Computed values

r2SCAN meta-GGA predicts that Pt3OsCo4 (space group No. 187) has a volume per atom of 13.2 A^3/atom.